Compound & Symmetry & Functional & Remark & Result \\
\hline
P6322 Ni3N(0001) on Fm-3m Na2Te(111) & - & r²SCAN+rVV10 with HSE06 band edges & this method failed a lab check: a barrier's change between two metals on one substrate & electron Schottky barrier 0.0536 eV; hole Schottky barrier 2.67 eV \\
Hf₂CdCaO₆ & Pmc2₁ & r2SCAN & - & net magnetic moment μ 0.00 μB per atom \\
P6₃/mmc Ru(101̄1)/I4₁/amd ZrSiO₄(110) stack & - & r²SCAN+rVV10 with HSE06 band edges & this method failed a lab check: a barrier's change between two metals on one substrate & electron Schottky barrier 2.12 eV; hole Schottky barrier 4.37 eV \\
1L SnSe contacted by NiSi₂(110) & - & r²SCAN+rVV10 with HSE06 band edges & this method failed a lab check: a barrier's change between two contacts, against spectra & electron Schottky barrier 0.913 eV; hole Schottky barrier 0.632 eV \\